formula	symmetry	method	formation energy [eV per atom]
Fe3Co4Ge	P4/mmm	PET-OMat-S (machine-learned potential)	-0.11